Simulation summary

| Compound | Space group | Case | Theory | Remark | Minimum F–F nearest-neighbor distance [Å] | Shortest F–Mo distance [Å] | Minimum Mo–Mo nearest-neighbor distance [Å] |
|---|---|---|---|---|---|---|---|
| Mo | Im-3m | F randomly substituted for Mo, 3.0 per 100 lattice sites | PBEsol | many defects may have changed form on relaxing | 2.18 | 2.11 | 2.53 |